DFT results

TaNb₂Mo₅ (I4/mmm), -1% isotropic strain within the (001) plane
functional: r2SCAN meta-GGA
computed energy gap: 0.00 eV

ordered Ga₀.₂Al₀.₈As (I4̄)
functional: revTPSS
harmonic average of the effective mass of holes over crystal directions: 0.231 m₀

Mo₂Ru (P3̄m1)
functional: PET-MAD-S 1.6 (machine-learned potential)
remark: without LO-TO splitting
highest optical phonon frequency at Γ: 238 cm-1

AgHg2AlSe3S (Cm)
functional: HSE06 hybrid DFT
volume: 26.2 Å3/atom

CO2 (R-3m)
functional: DFT-LDA
computed energy gap: 6.58 eV

RuSn2 (I4/mcm), +1.6% biaxial strain in the (100) plane, other dimensions held
functional: HSE06 hybrid DFT
mean density of states in a window of roughly ±0.2 eV centred on E_F: 0.472 states/eV per atom
strain energy E_s: 9.699 meV/atom
mean biaxial stress (tension positive): 4.849 GPa

InB3PSb3 (Pmm2)
functional: HSE06 hybrid DFT
mean density of states in a window of roughly ±0.2 eV centred on E_F: 0.197 states/eV per atom

Bi2Ir (Fm-3m)
functional: r2SCAN meta-GGA
volume: 25.1 Å3/atom

W₁₀AgAu (C2/m), at the lattice parameters of Ta₁₀AgAu
functional: DFT-LDA
mean density of states in a window of roughly ±0.4 eV centred on E_F: 0.716 states/eV per atom

Y₂Mn₂FeCoGe₄ (C222)
functional: PET-OMat-S (machine-learned potential)
volume: 16.6 Å3/atom

CaLa₂Zn (P4mm)
functional: DFT (PBEsol)
mean density of states in a window of roughly ±0.2 eV centred on E_F: 1.155 states/eV per atom
mean magnitude of the group velocity on the Fermi surface: 2.912 10⁵ m/s
Voigt–Reuss–Hill shear modulus: 20.38 GPa
E_Hill: 49.47 GPa
C11: 59.43 GPa
C12: 12.17 GPa

Cd₂Mg₂SSe₃ (P3m1)
functional: DFT-LDA
wavenumber of the lowest-lying optical phonon at the Brillouin zone centre (negative if imaginary): 31.20 cm-1

HgBe₃S₂Se₂ (Pmm2), +1.6% isotropic strain within the (001) plane
functional: LAK
strain energy E_s: 3.414 meV/atom
mean biaxial stress (tension positive): 1.807 GPa

LaHgBiO (P4/nmm)
functional: r2SCAN meta-GGA
mean density of states in a window of roughly ±0.2 eV centred on E_F: 0.133 states/eV per atom

Rb2WO2F4 (C2/m), on the lattice of K2WO2F4
functional: r2SCAN meta-GGA
computed direct gap E_g,dir: 2.839 eV

zinc-blende aluminum monophosphide (F4̄3m), uniaxial strain ε = +2.4% along [111]
functional: DFT (PBEsol)
remark: without LO-TO splitting
highest optical phonon frequency at Γ: 429 cm-1
experiment: unstrained AlP (zincblende, F-43m): zone-centre TO phonon 440 cm⁻¹